Computed values

ordered Sn₀.₂₅Si₀.₇₅ (space group C2/m, no. 12), in the GeSi₃ lattice; GGA-PBE; mean nearest-neighbour (NN) spacing: 2.362 Å; average distance from the Sn site to its 4 nearest neighbors: 2.561 Å